formula, space group, system, theory, remark, result
BaSrZnSi, R3m, -, PBEsol, -, bulk modulus B 25 GPa
CsSrInCl6, P312, -, r2SCAN+D3(BJ), without LO-TO splitting, ω_max(Γ) 265 cm-1
Hg4STe2Se, Cm, -, Stillinger-Weber (force field), -, transverse acoustic velocity v_T in polycrystalline form 1.375 km/s; Debye temperature (elastic) 148.4 K
ordered Mg0.25Hg0.5Zn0.25Te, P3m1, [11-20]–[0001] shear strain: +1.12%, HSE06, -, average nearest-neighbor distance 2.766 Å; shortest Te–neighbor distance in the first coordination shell 2.676 Å; maximum first-shell bond length around tellurium 2.836 Å
ordered PbSe0.8Te0.2, R-3m, pressure: 4 GPa, r2SCAN, without LO-TO splitting, ω_max(Γ) 160 cm-1
Os4Si3Ge, R3, -, HSE06, without LO-TO splitting, ω_max(Γ) 481 cm-1
Ca2Zn3STe4, R3m, -, r2SCAN, -, average electron effective mass 0.16 m_0
ordered Zr0.5Ti0.5PtSi, P-4m2, -0.8% (100) biaxial strain, r2SCAN, -, ε_s 20.4
BaCu2O2, I41/amd, +4.5% shear strain between [100] and [001], HLE17, -, calculated E_g^dir 2.437 eV
Ag2CdHfS2Te2, Fmm2, -, r2SCAN, -, volume 28.7 A^3/atom
CaInVF6, P312, -, PET-OMat-S (machine-learned potential), -, volume 18.6 A^3/atom
Ag3AsS2Te2, C2, -, r2SCAN, -, average electron effective mass 0.20 m_0
TiCrN2, C2/m, -, r2SCAN+rVV10, -, density of states N(E) averaged over approximately E_F ± 0.4 eV 0.251 states/eV per atom; near-E_F spin polarization -65.09 %; largest local magnetic moment (spin contribution) 2.338 Bohr magnetons
Ba2CuZn, R3m, -, HSE06+D3(BJ), "doubtful: differences from other cells or methods may come from unequal k-meshes, smearings or other settings; without LO-TO splitting", ω_max(Γ) 159 cm-1
Nb2TiMo, F-43m, constrained to the Nb2WMo lattice, HSE06, -, calculated energy band gap 0.00 eV
SnCdHg3S5, R3m, -, r2SCAN, doubtful, hole effective mass (harmonic mean over directions) 1.113 m_0